Computed values

At the r2SCAN+SOC level, an Ag_Au center in Au2Bi3 (P6_3/mmc) (1 in 12) shows a density of states within about 0.4 eV of the Fermi energy of 0.412 states/eV per atom.

At the SG4 level, ScNbCo4 (F-43m) shows a density of states within about 0.4 eV of the Fermi energy of 1.280 states/eV per atom.

According to HISS, a neutral C interstitial in MgY3Sc3Se8 (R-3m) (30-atom cell) has a density of states within about 0.4 eV of the Fermi energy of 0.237 states/eV per atom.

According to PBEsol, a neutral H_i center in HfZrAs2S2 (C2) (30-atom cell) has a density of states within about 0.4 eV of the Fermi energy of 0.147 states/eV per atom.